Simulation summary

According to DFT-HSE06, AgPbSeF (P4/nmm) (+1% biaxial strain in the (001) plane) has an average volume per atom of 21 Å^3/atom. According to revTPSS, cubic NiO ((001) in-plane biaxial strain of -0.8%) (remark: not the ground state) has a calculated band gap E_g of 0.0 eV. In experiments on unstrained NiO (rock-salt, Fm-3m), the band gap is 4.0 eV (approximate, gap for the d states). At the MS2 level, AuGeSb (No. 216) (uniaxially strained by +1% along [110]) shows an average volume per atom of 23 Å^3/atom. According to DFT-r2SCAN, Zn4O3S (I-42m) has an E_f of -1.4 eV atom⁻¹. At the DFT-r2SCAN level, the Mg-Pd-Zn-Ga compound MgPd4Zn2Ga (No. 65) (under 8 GPa) shows an average volume per atom of 14 Å^3/atom. At the SCAN level, Ca2SbI (P3m1) shows a conduction-band effective mass of 0.69 m₀. According to DFT-r2SCAN, Sn2C7Si (Cm) has an average DOS within approximately ±0.2 eV of the Fermi level of 0.020 states/eV per atom. According to SevenNet-0+D3(BJ) (machine-learned potential), the hafnium zirconium oxide Hf3ZrO8 (No. 2) has a G_VRH of 83.86 GPa, a Hill-averaged Young's modulus of 219.8 GPa, a highest Γ-point phonon frequency of the simulation cell of 666.5 cm-1, a ΔE vs. Pm order of -0.178 meV per atom, a Hill-averaged Poisson ratio of 0.310 and a longitudinal wave velocity of the polycrystalline aggregate of 5.401 km/s.